Simulation summary

compound & symmetry & case & measured & functional & remark & result \\
\hline
NaCl-type hafnium(IV) carbide & - & (110) biaxial strain, ε = +3% & - & PBE+SOC & - & density of states within about 0.2 eV of the Fermi level 0.138 states/eV per atom \\
WMoC & P3m1 & -4.5% uniaxial strain along [1-100] & - & MS2 & - & density of states within about 0.2 eV of the Fermi level 0.497 states/eV per atom; mean Fermi velocity 6.606 10⁵ m/s \\
FePd3 & P4/mmm & on the lattice of FeCo3 & unstrained FePd3 (Cu3Au type, Pm-3m): ordered moment 2.7 μB (for Fe) & r²SCAN & - & density of states within about 0.2 eV of the Fermi level 0.497 states/eV per atom; mean Fermi velocity 6.635 10⁵ m/s; spin polarisation near the Fermi level -28.16 %; largest spin moment on one atom 2.952 μB \\
rock-salt GaP & Fm-3m & - & - & revPBE & - & density of states within about 0.2 eV of the Fermi level 0.528 states/eV per atom; mean Fermi velocity 8.120 10⁵ m/s \\
half-Heusler AuLuSn & - & - & - & GGA-PBE & - & density of states within about 0.2 eV of the Fermi level 0.080 states/eV per atom \\
GeIrPtSi & No. 6 & (001) biaxial strain, ε = +2.4% & - & GGA-PBE & - & density of states within about 0.2 eV of the Fermi level 0.170 states/eV per atom; energy relative to the unstrained cell 15.95 meV/atom; mean in-plane stress, positive in tension 6.580 GPa \\
NbTiO4 & P4/mmm & - & - & PBE+U & - & density of states within about 0.2 eV of the Fermi level 0.480 states/eV per atom; spin polarisation near the Fermi level 98.91 %; largest spin moment on one atom 0.707 μB \\
Mo3Ti & No. 223 & - & - & AM05 & - & density of states within about 0.2 eV of the Fermi level 0.923 states/eV per atom \\
ZnSnAsSb & R3m & -2% uniaxial strain along [1-100] & - & GGA-PBE & - & density of states within about 0.2 eV of the Fermi level 0.055 states/eV per atom \\
ordered Ta0.75Nb0.25Ru & No. 47 & - & - & GGA-PBE & - & density of states within about 0.2 eV of the Fermi level 0.863 states/eV per atom \\
CuMnNi5Pt & No. 47 & - & - & LDA & - & density of states within about 0.2 eV of the Fermi level 1.414 states/eV per atom; spin polarisation near the Fermi level -24.11 %; largest spin moment on one atom 3.006 μB \\
Ba2CuS3 & No. 174 & under 1.5 GPa & - & GGA-PBEsol & doubtful: the average over energy may be far from the value at the Fermi level itself, and can even change the other way & density of states within about 0.2 eV of the Fermi level 0.983 states/eV per atom \\